Task: estimate the LAK result for Co4SnSi7 (P-43m) (remark: doubtful: it includes the strain energy of another functional's geometry).
Answer: energy of mixing from CoSi2 and CoSn2 in the Fm-3m structure 97.00 meV/atom

Task: estimate the r2SCAN result for ordered CoSn1.5Si0.5 (Pn-3m) (remark: doubtful: the cell and its end members may not have kept one structure).
Answer: energy of mixing from CoSi2 and CoSn2 in the Fm-3m structure 149.8 meV/atom